1. cubic NpRu₂Al (Fm3̄m): DFT-r2SCAN mass density 11.82 g/cm³, energy relative to the most stable decomposition products -8 meV per atom, cohesive energy (E_coh) 5.67 eV/atom, N(EF) 0.58 per eV per atom
2. orthorhombic LuTa₃B₆ (Amm2): DFT-PBE mass density 12.39 g/cm³, energy relative to the most stable decomposition products -28 meV per atom, cohesive energy (E_coh) 7.38 eV/atom, N(EF) 0.13 per eV per atom
3. tetragonal Li₂NiTiO₄ (I4/mmm): r2SCAN+U mass density 4.50 g/cm³
4. orthorhombic YAlF₆ (Imma): DFT-r2SCAN mass density 2.49 g/cm³, energy relative to the most stable decomposition products 76 meV per atom, cohesive energy (E_coh) 5.72 eV/atom
5. cubic Zr₃Ni₃Bi₄ (I4̄3d): DFT-r2SCAN mass density 10.58 g/cm³, energy relative to the most stable decomposition products 65 meV per atom, cohesive energy (E_coh) 4.39 eV/atom
6. orthorhombic ZrAs (Cmcm): DFT-PBE mass density 7.00 g/cm³, energy relative to the most stable decomposition products 223 meV per atom, cohesive energy (E_coh) 5.53 eV/atom, N(EF) 0.85 per eV per atom
7. CaBiO2I (P21/m): r2SCAN+rVV10 mass density 5.98 g/cm³, energy relative to the most stable decomposition products 19 meV per atom, cohesive energy (E_coh) 4.41 eV/atom
8. tetragonal Li₈MgGe (P4/nmm): DFT-PBE mass density 1.36 g/cm³, cohesive energy (E_coh) 1.94 eV/atom, N(EF) 0.29 per eV per atom